Calculated properties

[sX-LDA] ScSnSbTe4 (space group #8): calculated bandgap = 0.52 eV
[PBEsol] Sr2PbSnO (space group #123): calculated bandgap = 0.00 eV
[HSE06] GaS (100) surface (space group #58), 10.4 Å thick film: calculated bandgap = 2.32 eV; vs experiment: bulk GaS (phase not stated): band gap = 2.5 eV (indirect, bulk)
[HISS+SOC] TlCO2H (001) surface (space group #52), 8.7 Å thick film: calculated bandgap = 4.41 eV